Computed values

According to r2SCAN+rVV10 shifted to the HSE06 gap, ordered Sn0.5Ge0.5Se (space group R3m) has a refractive index at 589 nm (across c) of 4.49 and a refractive index at 589 nm (along c) of 3.79.
According to r2SCAN+U shifted to the HSE06 gap, CuFe(PO4)2 (space group P2_1/m) has a refractive index at 589 nm (at 29° from a) of 1.78, a refractive index at 589 nm (along b) of 2.26 and a refractive index at 589 nm (at 35° from c) of 3.06.
According to r2SCAN shifted to the HSE06 gap, BaB2S3O13 (space group Pnma) has a refractive index at 589 nm (along a) of 1.61, a refractive index at 589 nm (along b) of 1.61 and a refractive index at 589 nm (along c) of 1.60.
At the r2SCAN+rVV10 shifted to the HSE06 gap level, C11H14N4O7 (space group P-1) shows a refractive index at 589 nm (at 10° from a) of 1.61, a refractive index at 589 nm (at 45° from b) of 2.04 and a refractive index at 589 nm (at 28° from c) of 2.20.
According to r2SCAN+rVV10 shifted to the HSE06 gap, ReHCl6 (space group P-1) has a refractive index at 589 nm (at 41° from a) of 1.97, a refractive index at 589 nm (at 22° from b) of 2.49 and a refractive index at 589 nm (at 11° from c) of 2.94.
At the r2SCAN+rVV10 shifted to the HSE06 gap level, FrLiCdSe2 (space group I-4m2) shows a refractive index at 589 nm (across c) of 2.40 and a refractive index at 589 nm (along c) of 2.35.
According to r2SCAN+rVV10 shifted to the HSE06 gap, K(NH3)2NH2 (space group C222_1) has a refractive index at 589 nm (along a) of 1.57, a refractive index at 589 nm (along b) of 1.64 and a refractive index at 589 nm (along c) of 1.55.
According to r2SCAN+rVV10 shifted to the HSE06 gap, K2Na2SeS (space group P4mm) has a refractive index at 589 nm (across c) of 1.95 and a refractive index at 589 nm (along c) of 1.99.